| crystal | system | theory | remark | result |
|---|---|---|---|---|
| Si-O• centre near the interface of SiO2 on Si(001), model 4 | 3.1 Å into a-SiO2 from interface 2 (EF = E_VBM of Si, μ set by H2 molecules) | DFT-r2SCAN | one site in one model; not checked against measurements | defect formation energy at charge -1, measured from the H-passivated configuration of the site 1.97 eV |
| As dangling bond with one As, one Ga and one In back-bond near the Al2O3/As-terminated In0.5Ga0.5As(001) interface | 0.9 Å into the In0.5Ga0.5As from interface 1, the upper As-terminated (001) face of In0.5Ga0.5As against Al2O3, Fermi level at the VBM of In0.5Ga0.5As, against H2 molecules | DFT-r2SCAN | one site in one model; a lower electronic state wasn't relaxed; not checked against measurements | defect formation energy at charge +1, measured from the H-passivated configuration of the site 0.96 eV |